Calculated properties

formula; symmetry; functional; density of states at the Fermi level [states/eV per atom]
CoNi3Si4; Pm, no. 6; DFT-PBEsol; 0.252